Simulation summary

r²SCAN with HSE06 band edges gives Si on Se's site in Ag2BeSiSe4 (I-4) (in the growth that favours it most) (remark: further charges may be stable) a defect formation energy at mid-gap of 2.92 eV.
r²SCAN with HSE06 band edges gives a Bi monovacancy in delta-bismuth triborate (in the growth environment that most promotes this defect) (remark: further charges may be stable) a defect formation energy at mid-gap of 1.51 eV.
r²SCAN+rVV10 with HSE06 band edges predicts that As incorporated on the S sublattice in β-gallium(II) sulfide (P6₃/mmc) (in the growth environment that most promotes this defect) has a defect formation energy at mid-gap of 0.81 eV.
r²SCAN with HSE06 band edges predicts that Si on P's site in wurtzite BP (P63mc) (in the growth that favours it most) has a defect formation energy at mid-gap of 0.65 eV.
r²SCAN+rVV10 with HSE06 band edges gives a Cd monovacancy in MgHg₂Cd₂Te₅ (I4̄m2) (in the growth environment that most promotes this defect) (remark: further charges may be stable) a defect formation energy at mid-gap of 1.23 eV.
r²SCAN with HSE06 band edges predicts that Fe on Ge's site in CaGe2O5 (P-1) (site 1b at 0 0 0.5, in the growth that favours it most) has a defect formation energy at mid-gap of 1.10 eV.
r²SCAN with HSE06 band edges predicts that Sc on the Ga site in Sc₃Ga₅O₁₂ (Ia3̄d) (Wyck. 16a, frac. coords. 0 0 0, most defect-favoring growth limit) (remark: further charges may be stable) has a defect formation energy at mid-gap of 0.43 eV.
r²SCAN+rVV10 with HSE06 band edges predicts that Al on In's site in In3AlSb4 (I-42m) (site 4d at 0 0.5 0.25, in the growth that favours it most) has a defect formation energy at mid-gap of 0.05 eV.
r²SCAN+rVV10 with HSE06 band edges gives C incorporated on the O sublattice in Ba₄O₃ (P4̄3m) (in the growth environment that most promotes this defect) a defect formation energy at mid-gap of 2.26 eV.
r²SCAN with HSE06 band edges predicts that Cl incorporated on the Se sublattice in BiRhSe (P2₁3) (in the growth environment that most promotes this defect) (remark: further charges may be stable) has a defect formation energy at mid-gap of 0.50 eV.
r²SCAN with HSE06 band edges gives Ca incorporated on the Tb sublattice in Tb₂S₃ (terbium(III) sulfide) (Pnma) (4c position, (x, y, z) = (0.19, 0.25, 0.5), growth chemical potentials minimizing the defect's E_form) (remark: further charges may be stable) a defect formation energy at mid-gap of 0.61 eV.
r²SCAN+rVV10 with HSE06 band edges gives C incorporated on the P sublattice in Ba₃Sn₂P₄ (P2₁/c) (4e position (0.47, 0.07, 0.28), grown under conditions most conducive to this defect) a defect formation energy at mid-gap of 2.92 eV.